crystal & space group & system & method & remark & distance from the Sn atom to its nearest neighbour, Se (charge +4) [Å] & displacement of the Sn atom from the lattice site (charge +4) [Å] & distance from the Sn atom to its nearest neighbour, Se (charge 0) [Å] & displacement of the Sn atom from the lattice site (charge 0) [Å] & distance from the Sn atom to its nearest neighbour, Bi (charge -1) [Å] & displacement of the Sn atom from the lattice site (charge -1) [Å] \\
\hline
rhombohedral Bi2Se3 & R-3m & Sn on Se's site, on the 6c site with 3 Bi neighbours at a mean 2.85 Å & HSE06 & this charge state isn't settled & 2.67 & 1.37 & 2.72 & 0.62 & 3.01 & 0.57 \\